formula  space group  functional  result
SrYGa2  P4/mmm  r2SCAN  field gradient Vzz (Sr) -2.62 ×10²¹ V/m²; field gradient's asymmetry (Sr) 0.00; quadrupole coupling size (Sr) 19.3 MHz; highest NQR line (Sr) 3.22 MHz; field gradient Vzz (Y) 7.52 ×10²¹ V/m²; field gradient's asymmetry (Y) 0.00
titanium palladium antimonide Ti6PdSb2  P-62m  r2SCAN  field gradient Vzz (Pd) 15.3 ×10²¹ V/m²; field gradient's asymmetry (Pd) 0.00; quadrupole coupling size (Pd) 245 MHz; highest NQR line (Pd) 73.4 MHz; field gradient Vzz (Sb) 6.55 ×10²¹ V/m²; field gradient's asymmetry (Sb) 0.00
Ca2Sc3Bi4 intermetallic  P2_1/c  r2SCAN+rVV10  field gradient Vzz (Ca) -1.78 ×10²¹ V/m²; field gradient's asymmetry (Ca) 0.75; quadrupole coupling size (Ca) 1.75 MHz; highest NQR line (Ca) 0.353 MHz
vanadium manganese arsenide VMn2As4  C2/m  r2SCAN  field gradient Vzz (V) 2.73 ×10²¹ V/m²; field gradient's asymmetry (V) 0.55; quadrupole coupling size (V) 3.43 MHz; highest NQR line (V) 0.711 MHz; field gradient Vzz (Mn) -2.80 ×10²¹ V/m²; field gradient's asymmetry (Mn) 0.27
Y4Pd6Pt7 intermetallic  Im-3m  r2SCAN  field gradient Vzz (Y) 3.21 ×10²¹ V/m²; field gradient's asymmetry (Y) 0.00; field gradient Vzz (Pd) -6.90 ×10²¹ V/m²; field gradient's asymmetry (Pd) 0.00; quadrupole coupling size (Pd) 110 MHz; highest NQR line (Pd) 33.0 MHz
cesium sodium technetium chloride CsNaTcCl6  P-31c  r2SCAN+rVV10  field gradient Vzz (Cl) 15.4 ×10²¹ V/m²; field gradient's asymmetry (Cl) 0.10; quadrupole coupling size (Cl) 30.5 MHz; highest NQR line (Cl) 15.3 MHz
yttrium vanadium oxide Y6VO12  R-3  r2SCAN  field gradient Vzz (Y) -9.24 ×10²¹ V/m²; field gradient's asymmetry (Y) 0.49; field gradient Vzz (V) 2.89 ×10²¹ V/m²; field gradient's asymmetry (V) 0.00; quadrupole coupling size (V) 3.63 MHz; highest NQR line (V) 0.778 MHz
yttrium cobalt indium carbide Y2Co2In2C  C2/m  r2SCAN  field gradient Vzz (In) 7.42 ×10²¹ V/m²; field gradient's asymmetry (In) 0.40; quadrupole coupling size (In) 139 MHz; highest NQR line (In) 22.8 MHz; field gradient Vzz (C) -2.73 ×10²¹ V/m²; field gradient's asymmetry (C) 0.44
KBiF6 (potassium hexafluorobismuthate(V))  Ia-3  r2SCAN  field gradient Vzz (K) 2.46 ×10²¹ V/m²; field gradient's asymmetry (K) 0.00; quadrupole coupling size (K) 3.59 MHz; highest NQR line (K) 1.79 MHz; field gradient Vzz (Bi) -4.09 ×10²¹ V/m²; field gradient's asymmetry (Bi) 0.00
Ca9O2F14  P-3  r2SCAN  field gradient Vzz (O) 0.49 ×10²¹ V/m²; field gradient's asymmetry (O) 0.00; quadrupole coupling size (O) 0.306 MHz; highest NQR line (O) 0.092 MHz
Ba4GeSb  C2/c  r2SCAN  field gradient Vzz (Ge) 7.77 ×10²¹ V/m²; field gradient's asymmetry (Ge) 0.25; quadrupole coupling size (Ge) 36.8 MHz; highest NQR line (Ge) 6.11 MHz; field gradient Vzz (Sb) 6.17 ×10²¹ V/m²; field gradient's asymmetry (Sb) 0.58
WAcO4Br  C2/m  r2SCAN  field gradient Vzz (Ac) 5.75 ×10²¹ V/m²; field gradient's asymmetry (Ac) 0.34; field gradient Vzz (W) 16.6 ×10²¹ V/m²; field gradient's asymmetry (W) 0.33; field gradient Vzz (Br) 6.07 ×10²¹ V/m²; field gradient's asymmetry (Br) 0.02
Rb2Ce2MgS6  C2/m  r2SCAN+rVV10  field gradient Vzz (Rb) -5.99 ×10²¹ V/m²; field gradient's asymmetry (Rb) 0.07; quadrupole coupling size (Rb) 19.3 MHz; highest NQR line (Rb) 9.68 MHz; field gradient Vzz (Ce) 8.75 ×10²¹ V/m²; field gradient's asymmetry (Ce) 0.06
Ca2CoWO6  R3  r2SCAN+U  field gradient Vzz (Co) 9.81 ×10²¹ V/m²; field gradient's asymmetry (Co) 0.00; quadrupole coupling size (Co) 99.6 MHz; highest NQR line (Co) 21.3 MHz; field gradient Vzz (W) 3.44 ×10²¹ V/m²; field gradient's asymmetry (W) 0.00
Zr4SnGe  P4/mcc  r2SCAN  field gradient Vzz (Zr) 2.58 ×10²¹ V/m²; field gradient's asymmetry (Zr) 0.78; quadrupole coupling size (Zr) 11.0 MHz; highest NQR line (Zr) 3.01 MHz; field gradient Vzz (Sn) 17.9 ×10²¹ V/m²; field gradient's asymmetry (Sn) 0.00
Sc4NiPt5 intermetallic  C2/m  r2SCAN  field gradient Vzz (Ni) -1.85 ×10²¹ V/m²; field gradient's asymmetry (Ni) 0.39; quadrupole coupling size (Ni) 7.26 MHz; highest NQR line (Ni) 3.72 MHz
cerium iridium hydride CeIrH6  R-3m  r2SCAN  field gradient Vzz (H) 1.20 ×10²¹ V/m²; field gradient's asymmetry (H) 0.27; quadrupole coupling size (H) 0.083 MHz; highest NQR line (H) 0.068 MHz
SrAgSn4 intermetallic  P2_1/m  r2SCAN  field gradient Vzz (Sr) 1.25 ×10²¹ V/m²; field gradient's asymmetry (Sr) 0.08; quadrupole coupling size (Sr) 9.24 MHz; highest NQR line (Sr) 1.54 MHz; field gradient Vzz (Ag) 1.10 ×10²¹ V/m²; field gradient's asymmetry (Ag) 0.90
LiFeMoO4Cl  P21/m  r2SCAN+U  field gradient Vzz (Li) 0.099 ×10²¹ V/m²; field gradient's asymmetry (Li) 0.77; quadrupole coupling size (Li) 0.096 MHz; highest NQR line (Li) 0.052 MHz; field gradient Vzz (Fe) 14.8 ×10²¹ V/m²; field gradient's asymmetry (Fe) 0.35
C4H10BaN8O6  P-1  r2SCAN+rVV10  field gradient Vzz (Ba) -7.75 ×10²¹ V/m²; field gradient's asymmetry (Ba) 0.33; quadrupole coupling size (Ba) 44.2 MHz; highest NQR line (Ba) 22.5 MHz
strontium magnesium copper germanide SrMg2Cu2Ge2  R-3m  r2SCAN  field gradient Vzz (Ge) 2.13 ×10²¹ V/m²; field gradient's asymmetry (Ge) 0.00; quadrupole coupling size (Ge) 10.1 MHz; highest NQR line (Ge) 1.68 MHz
MnRh2Zn intermetallic  P4/mmm  r2SCAN  field gradient Vzz (Zn) 0.52 ×10²¹ V/m²; field gradient's asymmetry (Zn) 0.27; quadrupole coupling size (Zn) 1.54 MHz; highest NQR line (Zn) 0.454 MHz
zirconium gallium antimonide Zr5Ga2Sb  I4/mcm  r2SCAN  field gradient Vzz (Ga) -4.82 ×10²¹ V/m²; field gradient's asymmetry (Ga) 0.86; quadrupole coupling size (Ga) 19.9 MHz; highest NQR line (Ga) 11.1 MHz; field gradient Vzz (Sb) 2.92 ×10²¹ V/m²; field gradient's asymmetry (Sb) 0.00
Sn(CH3)2(SCN)2  Pmmn  r2SCAN+rVV10  field gradient Vzz (Sn) -49.4 ×10²¹ V/m²; field gradient's asymmetry (Sn) 0.36; field gradient Vzz (N) 0.97 ×10²¹ V/m²; field gradient's asymmetry (N) 0.41; quadrupole coupling size (N) 0.477 MHz; highest NQR line (N) 0.406 MHz